Simulation summary

Within r2SCAN+rVV10, tetragonal HfBiSb [P4/nmm, tetragonal] is found to have a volume of 25.0 Å³/atom. Within r2SCAN+U, rhombohedral CuBe4CoO6 [R-3m, rhombohedral] is found to have a formation energy of -2.37 eV/atom. tetragonal Mo4TcGeB2 [I4/mcm, tetragonal] was studied in r2SCAN meta-GGA, where its formation energy equals -0.29 eV/atom. Within HSE06 hybrid DFT, LiTaIrGa [F-43m] is found to have a calculated least direct gap of 2.10 eV, a calculated band gap with spin-orbit coupling of 1.39 eV, a density of 13.12 g/cm³ and an energy above competing phases of -134 meV/atom. triclinic Li11Nb12O36 [P1, triclinic] was studied in r2SCAN meta-GGA, where its bulk modulus equals 111 GPa. Within r2SCAN meta-GGA, orthorhombic Ca2MgPd2 [Immm, orthorhombic] is found to have a bulk modulus of 59 GPa. orthorhombic Ge3SiO8 [Pmmm, orthorhombic] (temperature: 300) was studied in r2SCAN meta-GGA, where its lattice thermal conductivity along c at 300 K by the Boltzmann equation in r2SCAN equals 52.62 W/(m K). Within r2SCAN meta-GGA, the (100) face of tetragonal AgGaSi2As4 [I-4, tetragonal] is found to have a surface energy of 0.63 J/m2.